BN in F-43m, H on N's site, charge +2 by HSE (remark: from a small supercell, whose images affect the defect strongly) => dNN(H–B) 1.49 Å, hydrogen–boron separation for the 2nd through 4th closest neighboring boron atoms 1.87 Å